DFT results

With SevenNet-l3i5 (machine-learned potential), we obtain for YScCu2O4 in P-3m1 a shear modulus (Hill average) of 31.06 GPa, a Young's modulus (Hill average) of 85.44 GPa, an elastic constant C11 of 151.3 GPa, an elastic constant C12 of 62.62 GPa, an elastic constant C13 of 89.89 GPa and an elastic constant C33 of 320.6 GPa. With AM05, we obtain for LiSr2AgP2 in P-6m2 (on the lattice of LiBa2AgP2) a shear modulus (Hill average) of 27.06 GPa, a Young's modulus (Hill average) of 63.48 GPa, an elastic constant C11 of 85.69 GPa, an elastic constant C12 of 23.08 GPa and an elastic constant C13 of 6.95 GPa. Calculations on BaAl2PbO6 in R-3 with SevenNet-0 (machine-learned potential) yield a shear modulus (Hill average) of 39.39 GPa, a Young's modulus (Hill average) of 102.1 GPa, an elastic constant C11 of 183.0 GPa, an elastic constant C12 of 67.48 GPa, an elastic constant C13 of 33.57 GPa and an elastic constant C33 of 134.9 GPa. With r²SCAN+rVV10, we obtain for As2SeTe2 in R-3m (constrained to the Sc2SeTe2 lattice) a shear modulus (Hill average) of 20.05 GPa, a Young's modulus (Hill average) of 48.61 GPa, an elastic constant C11 of 96.48 GPa, an elastic constant C12 of 17.91 GPa and an elastic constant C13 of 12.51 GPa. Calculations on NaInHfF6 in P312 with GGA-PBEsol yield a shear modulus (Hill average) of 7.63 GPa, a Young's modulus (Hill average) of 20.61 GPa, an elastic constant C11 of 42.94 GPa, an elastic constant C12 of 27.26 GPa and an elastic constant C13 of 16.55 GPa. Calculations on LaAgGa in P63/mmc with PET-OMat-S (machine-learned potential) yield a shear modulus (Hill average) of 22.25 GPa, a Young's modulus (Hill average) of 58.91 GPa, an elastic constant C11 of 118.7 GPa, an elastic constant C12 of 53.30 GPa, an elastic constant C13 of 37.48 GPa and an elastic constant C33 of 55.10 GPa. With GGA-PBEsol, we obtain for SrHgS2O8 in R-3 a shear modulus (Hill average) of 19.23 GPa, a Young's modulus (Hill average) of 52.21 GPa, an elastic constant C11 of 100.5 GPa, an elastic constant C12 of 55.31 GPa and an elastic constant C13 of 46.12 GPa. Calculations on Ba2Ir3O8 in C2/m with MACE-MPA-0 (machine-learned potential) yield a shear modulus (Hill average) of 25.79 GPa, a Young's modulus (Hill average) of 71.27 GPa, a Poisson's ratio (Hill average) of 0.382, a longitudinal speed of sound in a polycrystal of 4.107 km/s, a transverse speed of sound in a polycrystal of 1.795 km/s and an elastic Debye temperature of 241.4 K. Calculations on Au3Cu3P2S8 in P1 with PET-OMat-S (machine-learned potential) yield a shear modulus (Hill average) of 18.29 GPa, a Young's modulus (Hill average) of 46.48 GPa, a Poisson's ratio (Hill average) of 0.271, a longitudinal speed of sound in a polycrystal of 3.220 km/s, a transverse speed of sound in a polycrystal of 1.805 km/s and an elastic Debye temperature of 219.1 K. Calculations on Rh2Cd3 in P-3m1 with MACE-MPA-0 (machine-learned potential) yield a shear modulus (Hill average) of 24.50 GPa, a Young's modulus (Hill average) of 67.21 GPa, an elastic constant C11 of 129.7 GPa, an elastic constant C12 of 87.84 GPa, an elastic constant C13 of 44.26 GPa and an elastic constant C33 of 172.4 GPa. Calculations on TiNi3 in I4/mmm with PET-OMat-S (machine-learned potential) yield a shear modulus (Hill average) of 80.31 GPa, a Young's modulus (Hill average) of 210.6 GPa, an elastic constant C11 of 253.8 GPa, an elastic constant C12 of 152.8 GPa, an elastic constant C13 of 154.5 GPa and an elastic constant C33 of 244.1 GPa. With PET-MAD-S 1.6+D3(BJ) (machine-learned potential), we obtain for ordered In0.5Al0.5Cl3 in C2 a shear modulus (Hill average) of 11.63 GPa, a Young's modulus (Hill average) of 29.31 GPa and a Poisson's ratio (Hill average) of 0.260.